When the reaction Pt(CH3)3Cp(g) + 23 H2O2(g) → Pt(s) + 8 CO2(g) + 30 H2O(g) is calculated with CCSD(T) with measured sublimation enthalpies, the reaction enthalpy at 298 K is -78.10 eV.
When the reaction Mo((CH3)3CN)2(N(CH3)2)2(g) + 2 AlH3(N(CH3)3)(g) → Mo(s) + 2 AlH3(g) + 6 CH3NCH2(g) + 3 C2H6(g) is calculated with ωB97M(2) with measured sublimation enthalpies (remark: the same calculation in ωB97M-V missed its lab check), the reaction enthalpy at 298 K is 7.03 eV.
We ran ωB97M-V with measured sublimation enthalpies on the reaction Ni(acac)2(g) + 8 H2O2(g) → Ni(s) + 10 CO2(g) + 15 H2(g) (acac: acetylacetonate) (remark: this method missed its lab check) and found that its reaction enthalpy at 298 K is -21.18 eV.
We ran ωB97M-V with measured sublimation enthalpies on the reaction Co(EtCp)2(g) + 5 (CH3)3CNH2(g) → Co(s) + 5 CH3C(CH2)NH2(g) + 19/2 C2H4(g) (remark: this method missed its lab check) and found that its reaction enthalpy at 298 K is 10.07 eV.
We ran ωB97M(2) with measured sublimation enthalpies and rev-vdW-DF2's formation energy of the solid on the reaction Co(iPr-dad)2(g) + Si2H6(g) → CoSi2(s) + 4 CH3CCH(g) + 4 HCN(g) + 9 H2(g) (iPr-dad: 1,4-diisopropyl-1,4-diazabutadiene) (remark: the same calculation in ωB97M-V missed its lab check) and found that its reaction enthalpy at 298 K is 11.69 eV.
When the reaction W(C6H6)2(g) + 2 SiH4(g) → WSi2(s) + 6 C2H2(g) + 4 H2(g) is calculated with CCSD(T) with measured sublimation enthalpies and rev-vdW-DF2's formation energy of the solid, the reaction enthalpy at 298 K is 8.74 eV.
When the deposition of MoSi2(s) from Mo(CO)6(g) and 2 SiH3N(CH3)2(g), releasing 2 CH3NCH2(g), 6 CO(g) and 4 H2(g) is calculated with ωB97M-V with measured sublimation enthalpies and rev-vdW-DF2's formation energy of the solid (remark: this method missed its lab check), the reaction enthalpy at 298 K is 3.29 eV.
When the reaction Ti(N(CH3)2)3Cp(g) + SiH3N(CH3)2(g) → TiSi(s) + HN(CH3)2(g) + 3 CH3NCH2(g) + 5/2 C2H4(g) is calculated with ωB97M-V with measured sublimation enthalpies and rev-vdW-DF2's formation energy of the solid (remark: this method missed its lab check), the reaction enthalpy at 298 K is 3.38 eV.